First-principles data

DFT-r2SCAN predicts that Sb_Te (site 1 of 5) in ordered GeS0.375Te0.625 (Pm, no. 6) (1 of 10 replaced) (remark: doubtful: it includes the strain energy of another functional's geometry) has an energy of substitution of 0.58 eV.